Simulation summary

compound, space group, case, theory, electronic dielectric constant supplied to AMSET
ordered InSb0.5P0.5, I-42d, "temperature: 300, bands: hse06, carriers: electrons, doping: 19", perturbation theory (r2SCAN), 12.7